RbRhIO6 (space group P312, trigonal) by r²SCAN -> site-projected magnetic moment of Rh 0.49 μB